Calculated properties

r2SCAN run on wurtzite AlN (space group P63mc), Hf on Al's site next to S on N's site, in its lowest form at each charge (remark: not checked against measurements) finished: minimum principal component of the elastic dipole tensor, charge state +1, Fermi level at the valence band maximum (positive for expansion) = 25.1 eV, P2 (principal elastic dipole components ordered P1 ≤ P2 ≤ P3, positive = expansive), q = +1, EF = E_VBM = 28.0 eV, highest principal component of the elastic dipole tensor, P_max (charge state +1, Fermi level at the valence band maximum, positive for expansion of the host) = 28.3 eV